Computed values

At the RPBE level, a single Ir adatom at a triangular-microfacet step edge (B step) on the (111) face of Rh (remark: the adatom is metastable, as it's lower once it enters or rearranges the surface) shows an adatom energy at the step bottom relative to the terrace of -1.007 eV.
According to PBE0-D3(BJ), gaseous WOCl4(SMe2) has a magnitude of the dipole moment of 4.50 D, a HOMO eigenvalue of -7.71 eV, a calculated E_LUMO − E_HOMO of 3.27 eV, an E_ZPVE of 227.4 kJ/mol, an entropy at 298 K and standard pressure of 506 J/(mol K) and a harmonic wavenumber of the strongest infrared band of 366 1/cm.
At the r²SCAN level, an O atom (bonded to 2 Ga and 1 Zn; 2.70 Å from the defect) at an O vacancy holding two H (charge +2; as one H on metal and a hydroxyl; the missing O was bonded to 3 Ga; nearest metals Ga at 1.6 Å, Ga at 2.0 Å, Ga at 2.7 Å, Ga at 3.4 Å and Ga at 3.4 Å) in amorphous gallium zinc oxide with an atomic Ga:Zn ratio of 2:1 (remark: such values missed their lab check; a learned potential made the glass; includes a lasting rearrangement of the glass) shows a nuclear quadrupole coupling constant C_Q of ¹⁷O of 5.24 MHz and an asymmetry parameter η of the electric field gradient tensor of 0.76.
At the scalar-relativistic ωB97M-V level, the Ti–Au pair (neutral atoms, isolated) (lowest electronic state found, head-on collision, by centre-of-mass energy) (remark: not checked against measurements) shows an internuclear separation at closest approach for E = 1000 eV of 0.641 Å and an internuclear separation at closest approach for E = 3000 eV of 0.4569 Å.
According to ωB97M-V//ωB97X-D3(BJ), gaseous Ga(AsH3) (name: (arsine)gallium) has a gallium 4p content of the orbital containing the added electron in the relaxed negative ion of 84 %, a hydrogen 1s content of the orbital containing the added electron in the relaxed negative ion of 8 %, an arsenic 4p content of the orbital containing the added electron in the relaxed negative ion of 5 % and a r_rms (added-electron orbital, anion at its optimized geometry) of 2.5 Å.
According to r2SCAN+rVV10, the reaction Si-N + HCl → Si-Cl + H-N of one molecule with one Si-N bond in amorphous SiCN:H dielectric whose H atomic fraction is 39% (represented by Si36N22C28H54) (at one 1.79 Å bond picked for a low product and as typical, with the attacked Si bonded to 4 N, and the leaving N to 3 Si at angles of 112° and 127° to the bond) (remark: the glass is a bond-switching model; the highest of 3 saddles; a higher saddle may lie on the way) has a ZPE correction to the barrier measured from the separated reactants (free gas and empty glass) of 0.00 eV.
According to scalar-relativistic PBE0, the Ti–Tl pair (neutral atoms, isolated) (lowest electronic state found, spin-unrestricted) (remark: unlike r2SCAN's) has a net unpaired electron count at an internuclear distance of 1.8 Å of 5.
According to transition-state theory on r2SCAN+rVV10, SiH4 adsorbed on Si(110) covered by a monolayer of hydrogen (one atom bound to each uppermost Si) (1.25 nm² cell) (remark: not checked against measurements) has a lg(k_des/s⁻¹), molecular desorption, T = 450 °C of 13.1.
At the ωB97M-V/SMD//B3LYP-D4 level, aqueous-phase Si–N bond cleavage by H2O in the silicon nitride model cluster Si(OH)3-NH2 (3 further explicit waters, in pure water, associative path) (remark: this method missed its lab check; ωB97M-V's Si-N barriers are far below those from measured etch rates) shows a ΔG‡(25 °C, largest rise from reactants or any earlier minimum) of 53.9 kJ/mol and a log10 of the per-bond transition state theory rate in s⁻¹ at 25 °C in pure H2O of 3.4.
According to LAK on r2SCAN geometries, an O atom (bonded to 3 Ga at 1.89 to 1.97 Å) in amorphous indium gallium oxide with an atomic In:Ga ratio of 1:5 (defect-free, quenched sample 1) (remark: such values missed their lab check; a learned potential made the glass) has a nuclear quadrupole coupling constant C_Q of ¹⁷O of 6.86 MHz.
At the rev-vdW-DF2 level, a cluster of 5 Ni atoms on the bare MgO(100) surface (unreacted with the surface) (remark: the same calculation in r2SCAN+rVV10 missed its lab check; the flat form isn't level) shows an energy of the heaped or upright form less the flat-lying form of -1.31 eV.
At the HSE06-D3(BJ)//r2SCAN+rVV10 level, the reaction [C6H4N3]* + Mo(CO)6 → [C6H4N3]Mo(CO)5* + CO at a full inhibitor layer of benzotriazole (bound by benzotriazole + OH* → C6H4N3* + H2O; 2.1 per nm²) on amorphous SiO2 surface bearing 4.1 OH groups per nm² (1.45 nm² cell) (remark: not checked against measurements; an unconfirmed saddle; one patch of a glass that a learned potential made; the slab has a lower form) shows a ΔE_TS (vs. separated reactants) of 0.81 eV and a reaction barrier from the adsorbed state of 1.59 eV.